Computed values

vacuum-separated HfO₂ (010) slab containing 6 cation layers and constructed from the monoclinic structure (space group P21/c), adsorbate-free (1 × 2) surface unit cell; one-shot HSE06 on r2SCAN+rVV10 orbitals and geometries (remark: not checked against measurements; the k-mesh can miss a band edge); ionisation energy (mean of both faces) 9.11 eV; electron affinity (mean of both faces) 3.48 eV; computed band gap (counting any surface states) 5.6 eV